Computed values

formula	case	theory	remark	ε(+4/+3) − E_VBM, a-InGaZnO4 [eV]
N_O near the a-SiO2/a-InGaZnO4 interface	1.3 Å from interface 1 in a-InGaZnO4, coordinated by 1 Ga and 2 In	HISS	one site in one model; a metastable level in HSE06; the glass itself may hold the carrier; includes a wider rearrangement of the stack; not converged with the cell's size; an unsure charge correction; the same calculation in HSE06 missed its lab check	3.35